HfNiBi(111) slab (F-43m), ISPIN = 1
functional: r2SCAN+rVV10
surface energy: 1.08 J/m²